First-principles data

- adsorbed Au monomer at a type-B step (triangular microfacet) on Ti(0001): DFT (PBEsol) (remark: the same calculation in r2SCAN+rVV10 missed its lab check on metal adatoms) adsorption energy at the step's foot, from the free atom (negative if bound) -4.944 eV
- amorphous SiO2 with 4.1 OH per nm², C atom (in C2H5OSi; bonded to 2 H, O and C) of the adsorbed product of the step O-H* + (O)2Si(OEt)2* → (O)3Si(OEt)* + EtOH (earlier: Si(OEt)4 binds at O-H and loses OEt as EtOH, then the grafted group loses OEt as EtOH to another O-H), coverage 0.69 per nm²: r2SCAN+rVV10 (remark: one small patch, and a learned potential made the glass; the surface is metastable, as it has a lower form; the product may have lower forms) bond length C-H 1.09 Å, bond length C-O 1.44 Å, bond length C-C 1.51 Å, height above the adsorbate-free surface's top heavy atom 2.1 Å
- Al3Sc (space group Pm-3m), Bi migration by the vacancy mechanism, on Al's site, paired with a vacancy of Al: r2SCAN meta-GGA (remark: this method missed its lab check) activation energy of diffusion at a fixed vacancy concentration 0.68 eV
- amorphous SiO2 on the (-201) surface of β-Ga2O3, O atom (bonded to 2 Si at 1.64 to 1.66 Å with an angle of 131°; 5.0 Å from the defect's centre; 1.5 Å into the amorphous SiO2 from the interface) at interstitial H (charge +1; 0.3 Å into the β-Ga2O3 from the interface) in a stack: PBEsol ΔSCF on HSE06 geometries (remark: atoms' shifts narrowly missed their lab check; one small model of the interface; a lower structure may be missing) core-level O 1s binding-energy shift (relative to the same atom without the defect) 0.26 eV, initial-state part of the O 1s shift (relative to the same atom without the defect) 0.28 eV, final-state (screening) part of the O 1s shift (relative to the same atom without the defect) -0.02 eV